Calculated properties

Calculations on Mg2Zr2Ga intermetallic [I4/mmm] with MACE-MPA-0 (machine-learned potential) yield a second-order elastic constant C44 of 57.82 GPa, a Poisson's ratio (Voigt–Reuss–Hill average) of 0.273, a longitudinal sound velocity v_l (polycrystalline) of 4.843 km s⁻¹, a transverse elastic wave velocity in the polycrystal of 2.707 km s⁻¹ and an elastic-constant Debye temperature T_D of 326.8 K.